Simulation summary

DFT (PBE) gives Cu2MgO4Ti [#12] a cell volume per atom of 11.7 A^3/atom.